DFT results

Ca4CoNi3O4 [Fmmm]; HSE06; total magnetic moment per atom: 0.1 Bohr magnetons per atom
YRu2Ge2 (yttrium ruthenium germanide) [I4/mmm, #139], (100)-oriented surface, slab thickness = 8.4 Å; r2SCAN; electron work function: 4.4 eV